{"compound": "monolayer PbI2 on Cu(110)", "method": "r2SCAN+rVV10 with HSE06 band edges", "remark": "this method failed a lab check: a barrier's change between two contacts, against spectra", "φ_Bp [eV]": 2.791}
{"compound": "Cmcm YSi(010) on C2/c Bi2Se3O10(110)", "method": "r2SCAN+rVV10 with HSE06 band edges", "remark": "this method failed a lab check: a barrier's change between two metals on one substrate", "φ_Bp [eV]": 3.74}
{"compound": "crystalline Ti3ZrN4 on amorphous Al2O3 with 4.5 O/nm² between them", "method": "r2SCAN with HSE06 band edges", "remark": "a learned potential made the glass; doubtful", "φ_Bp [eV]": 3.334}
{"compound": "crystalline Nb₃Mo–HfO₂ interface, with 4.5 interfacial O atoms per nm²", "method": "r2SCAN with HSE06 band edges", "remark": "a learned potential made the glass; doubtful", "φ_Bp [eV]": 3.893}
{"compound": "C2/m NbSb₂(001)/Cmc2₁ Bi₂SiO₅(100)", "method": "r2SCAN+rVV10 with HSE06 band edges", "remark": "this method failed a lab check: a barrier's change between two metals on one substrate", "φ_Bp [eV]": 2.78}
{"compound": "crystalline MoYC₂–ZrO₂ interface", "method": "r2SCAN with HSE06 band edges", "remark": "a learned potential made the glass; doubtful", "φ_Bp [eV]": 4.305}
{"compound": "crystalline TiW–HfSiO₄ interface, with 2 interfacial O atoms per nm²", "method": "r2SCAN with HSE06 band edges", "remark": "a learned potential made the glass; doubtful", "φ_Bp [eV]": 4.336}
{"compound": "Al3Pt on amorphous HfO2", "method": "r2SCAN with HSE06 band edges", "remark": "a learned potential made the glass; doubtful", "φ_Bp [eV]": 4.401}
{"compound": "crystalline NbRu–Al₂O₃ interface", "method": "r2SCAN with HSE06 band edges", "remark": "a learned potential made the glass; doubtful", "φ_Bp [eV]": 4.073}
{"compound": "Os₃Ni–HfO₂ interface", "method": "r2SCAN with HSE06 band edges", "remark": "a learned potential made the glass; doubtful", "φ_Bp [eV]": 3.519}
{"compound": "CrTc on amorphous ZrO2", "method": "r2SCAN with HSE06 band edges", "remark": "a learned potential made the glass; doubtful", "φ_Bp [eV]": 3.788}
{"compound": "crystalline Re₃Mo–Al₂O₃ interface, with 7 interfacial O atoms per nm²", "method": "r2SCAN with HSE06 band edges", "remark": "a learned potential made the glass; doubtful", "φ_Bp [eV]": 3.341}
{"compound": "crystalline Hf₃NbC₄–Al₂O₃ interface, with 7 interfacial O atoms per nm²", "method": "r2SCAN with HSE06 band edges", "remark": "a learned potential made the glass; doubtful", "φ_Bp [eV]": 4.12}
{"compound": "NiRu on amorphous Al2O3", "method": "r2SCAN with HSE06 band edges", "remark": "a learned potential made the glass; doubtful", "φ_Bp [eV]": 3.905}
{"compound": "crystalline Cu₃Ta–HfO₂ interface, with 4.5 interfacial O atoms per nm²", "method": "r2SCAN with HSE06 band edges", "remark": "a learned potential made the glass; doubtful", "φ_Bp [eV]": 3.698}
{"compound": "crystalline NbAlN2 on amorphous HfO2", "method": "r2SCAN with HSE06 band edges", "remark": "a learned potential made the glass; doubtful", "φ_Bp [eV]": 3.873}